| crystal | space group | case | method | remark | result |
|---|---|---|---|---|---|
| cubic InP | No. 216 | (C_{P}–P_{In}) defect complex, charge +1, atom: C with 1 P at 1.78 Å and 3 In at 2.36 Å, part of the defect | PBEsol ΔSCF on r2SCAN geometries | such values missed their lab check; one k-point can split like atoms by about 0.3 eV | core-level C 1s binding-energy shift (relative to C on P's site at charge -1) 1.22 eV |
| amorphous SiO2 terminated with 2.1 OSiMe3 and 2.1 OH per nm² | - | C atom (in C3H6O2; bonded to 2 O and C, and to C of the surface) of reacted EtCOOH (turned into C4H9O2 (with CH3 from the slab, on Si)), coverage 0.69 per nm² | HSE06 ΔSCF on r2SCAN+rVV10 geometries | not checked against measurements; one small patch, and a learned potential made the glass; the surface is metastable, as it has a lower form; other products may be lower | core-level C 1s binding-energy shift (relative to C bonded to 2 O and C in gaseous EtCOOH) -2.47 eV |